First-principles data

- Rh3Pt7 (1 0 0) in C2/m, No. 12, 6.9 Å slab: DFT (r2SCAN) (remark: doubtful) N(E) within ~0.2 eV of E_F 1.625 states/eV per atom
- Ba8La in I4/mmm, No. 139: vdW-DF3-opt2 N(E) within ~0.2 eV of E_F 1.784 states/eV per atom